DFT results

We ran SevenNet-0 (machine-learned potential) on hexagonal In₂Bi in P6/mmm, no. 191 and found that its E_f is 0.0 eV atom⁻¹.